[DFT (r2SCAN)] Ti2NbC2 in C2/c, chlorine dissolved at low concentration: E_sol(Cl_C) = -0.04 eV, C-site substitutional solution enthalpy of Cl at solute saturation = 2.76 eV, volume change per Cl atom substituting for C = 8.1 Å³
[DFT (r2SCAN)] Ti2SiC in P63/mmc, dilute Cl solute: E_sol(Cl_C) = 0.98 eV, C-site substitutional solution enthalpy of Cl at solute saturation = 3.46 eV, volume change per Cl atom substituting for C = 8.2 Å³